Calculated properties

crystal; symmetry; case; method; remark; result
HgMnS2; P3m1; -; DFT (PBE); "not the ground state; without LO-TO splitting"; highest zone-center phonon 282 cm-1
CsPbI3; Amm2, #38; -; PBE0@PBE; -; computed band gap 2.59 eV
Nb2W2As3P5; Cm; +1% uniaxial strain along [010]; DFT (r2SCAN); -; "energy relative to the unstrained cell 1.130 meV/atom; uniaxial stress, positive in tension 2.012 GPa"
Li2TaSbO6; R3, #146; +1.5% shear strain between [0001] and [11-20]; HSE06@PBE; -; computed smallest direct gap 5.314 eV